amorphous Ga-Zn oxide (Ga:Zn = 5:1), O atom (bonded to 2 Ga and 2 Zn at 1.89 to 2.04 Å), defect-free, quenched sample 7
functional: r²SCAN with semicore states
remark: such values missed their lab check; a learned potential made the glass
quadrupole coupling C_Q of ¹⁷O: 3.07 MHz

amorphous indium gallium zinc oxide with an atomic ratio of In:Ga:Zn = 2:1:2, O atom (bonded to 3 In; 3.89 Å from the defect) at an O vacancy with one H 3.2 Å away (charge -1; as H on metal; the missing O was bonded to 1 In, 1 Ga and 2 Zn; the metals nearest to the vacant site are Ga at 1.5 Å, In at 1.9 Å, Zn at 2.2 Å, In at 3.0 Å and In at 3.6 Å)
functional: r2SCAN meta-GGA
remark: such values missed their lab check; a learned potential made the glass; metals trap two of the electrons, and in HSE06 such forms are almost never as stable as charge +1
quadrupole coupling C_Q of ¹⁷O: 4.81 MHz
field-gradient asymmetry η: 0.79

amorphous In-Ga-O with In:Ga = 3:1, O atom (bonded to 3 In and 1 Ga; 3.00 Å from the defect) at interstitial H (charge -1; as a hydroxyl; nearest metals In at 2.3 Å, In at 2.4 Å, In at 2.7 Å, In at 2.9 Å and In at 2.9 Å)
functional: HSE06 on r²SCAN geometries
remark: such values missed their lab check; a learned potential made the glass; metals trap two of the electrons, and in HSE06 such forms are almost never as stable as charge +1
quadrupole coupling C_Q of ¹⁷O: -1.99 MHz

amorphous In-Zn-O with In:Zn = 1:1, O atom (bonded to 3 In; 3.46 Å from the defect) at an O vacancy holding two H (charge +2; as one H on metal and a hydroxyl; the missing O was bonded to 3 In and 1 Zn; nearest metals Zn at 1.8 Å, In at 2.2 Å, In at 2.3 Å, In at 2.8 Å and In at 3.0 Å)
functional: HSE06 on r²SCAN geometries
remark: such values missed their lab check; a learned potential made the glass
quadrupole coupling C_Q of ¹⁷O: 5.93 MHz

amorphous indium gallium zinc oxide with an atomic ratio of In:Ga:Zn = 1:1:4, O atom (bonded to 2 In and 2 Zn; 2.84 Å from the defect) at an O vacancy holding two H (charge +2; as one H on metal and a hydroxyl; the missing O was bonded to 2 In and 2 Zn; nearest metals In at 1.9 Å, Zn at 2.1 Å, Zn at 2.2 Å, Ga at 3.1 Å and In at 3.2 Å)
functional: LAK on r²SCAN geometries
remark: such values missed their lab check; a learned potential made the glass
quadrupole coupling C_Q of ¹⁷O: 2.05 MHz

amorphous In-Zn-O with In:Zn = 5:1, O atom (neighbours In at 2.10 Å (which has 6 O), In at 2.11 Å (5 O), In at 2.14 Å (6 O); 2.56 Å from the defect) at an O vacancy holding two H (charge 0; as two H on metals; the missing O was bonded to 3 In; nearest metals In at 2.0 Å, In at 2.3 Å, In at 2.5 Å, Zn at 2.9 Å and In at 3.4 Å)
functional: HSE06 on r²SCAN geometries
remark: such values missed their lab check; a learned potential made the glass
quadrupole coupling C_Q of ¹⁷O: 4.57 MHz
field-gradient asymmetry η: 0.59

amorphous Ga-Zn-O with Ga:Zn = 1:2, O atom (bonded to 1 Ga and 2 Zn; to 1 Ga and 3 Zn without the defect; 1.85 Å from the defect) at an O vacancy (charge +2; the missing O was bonded to 2 Ga and 2 Zn; nearest metals Zn at 2.1 Å, Ga at 2.5 Å, Ga at 2.6 Å, Ga at 2.6 Å and Zn at 2.7 Å)
functional: LAK on r²SCAN geometries
remark: such values missed their lab check; a learned potential made the glass
quadrupole coupling C_Q of ¹⁷O: 4.56 MHz

amorphous indium gallium zinc oxide with an atomic ratio of In:Ga:Zn = 1:1:2, O atom (bonded to 1 Ga and 2 Zn; 2.69 Å from the defect) at an O vacancy holding one H (charge -1; as H on metal; the missing O was bonded to 1 In, 1 Ga and 2 Zn; nearest metals In at 1.6 Å, Ga at 1.6 Å, Zn at 2.5 Å, Ga at 2.9 Å and Zn at 2.9 Å)
functional: r2SCAN meta-GGA
remark: such values missed their lab check; a learned potential made the glass; metals trap two of the electrons, and in HSE06 such forms are almost never as stable as charge +1
quadrupole coupling C_Q of ¹⁷O: -3.31 MHz
field-gradient asymmetry η: 0.75